Crystal & Symmetry & System & Method & Remark & Result \\
\hline
W$_8$Ge$_2$GaSi$_{13}$ & Cm & intermediate pair & mBEEF & doubtful: it includes the strain energy of another functional's geometry & interaction energy of the pair (negative for attraction) 0.317 eV \\
Y3AlN & Cmcm & (110) surface, 13.6 Å film & r²SCAN+SOC & doubtful: it includes the strain energy of another functional's geometry & surface energy 1.16 J/m² \\
La3Sc2Ge3 & P63/mcm & neutral Ge-on-Sc antisite, 32-atom cell & PBEsol & - & density of states within about 0.4 eV of the Fermi level 0.881 states/eV per atom \\
CdSn$_2$Te$_3$ (cadmium tin telluride) & I4/mmm & (100) face, 4.4 Å thick layer & HSE06 & - & theoretical band gap 1.39 eV \\